First-principles data

Calculations on Mo on Ir's site at the 1/2⟨110⟩ 60° dislocation in Ir [Fm-3m] (Burgers vector 1/2⟨110⟩, line along ⟨110⟩, glide plane (111), one defect per 8.1 Å of line) with PBEsol yield a nearest-neighbor distance of Mo in the bulk of 2.68 angstrom and a q_Löwdin(Mo), bulk of 0.15 e.